Ca3Au4 (space group R-3), r2SCAN structure; DFT (r2SCAN); (ρ₀λ)_a, constant mean free path 24.3 ×10⁻¹⁶ Ω m²; (ρ₀λ)_c, constant mean free path 20.0 ×10⁻¹⁶ Ω m²; ρλ product (constant mean free path, from the direction-averaged conductivity) 22.7 ×10⁻¹⁶ Ω m²
beta-Ca; hybrid DFT (HSE06) (remark: not checked against measurements; the lattice has imaginary phonons at 295 K in one or more functionals); ρ₀ × λ, isotropic constant electron mean free path 10.4 ×10⁻¹⁶ Ω m²
half-Heusler LiInSn, r2SCAN structure; DFT (PBEsol); ρ₀ × λ, isotropic constant electron mean free path 81.9 ×10⁻¹⁶ Ω m²
shandite-type Ni3Sn2S2, r2SCAN structure; hybrid DFT (HSE06); (ρ₀λ)_a, constant mean free path 13.9 ×10⁻¹⁶ Ω m²; (ρ₀λ)_c, constant mean free path 26.5 ×10⁻¹⁶ Ω m²; ρλ product (constant mean free path, from the direction-averaged conductivity) 16.5 ×10⁻¹⁶ Ω m²
BaIr2B2 (space group I4/mmm), r2SCAN structure; DFT (PBEsol); (ρ₀λ)_a, constant mean free path 22.6 ×10⁻¹⁶ Ω m²; (ρ₀λ)_c, constant mean free path 39.1 ×10⁻¹⁶ Ω m²; ρλ product (constant mean free path, from the direction-averaged conductivity) 26.3 ×10⁻¹⁶ Ω m²
Mo; r2SCAN (VASP) (remark: not checked against measurements); ρ₀ × λ, isotropic constant electron mean free path 6.31 ×10⁻¹⁶ Ω m²
Li2AuIn (space group F-43m); TASK (remark: not checked against measurements); ρ₀ × λ, isotropic constant electron mean free path 9.95 ×10⁻¹⁶ Ω m²
CaBe2Ge2-type LaIr2Si2, r2SCAN structure; DFT (PBEsol); (ρ₀λ)_a, constant mean free path 11.3 ×10⁻¹⁶ Ω m²; (ρ₀λ)_c, constant mean free path 36.7 ×10⁻¹⁶ Ω m²; ρλ product (constant mean free path, from the direction-averaged conductivity) 14.7 ×10⁻¹⁶ Ω m²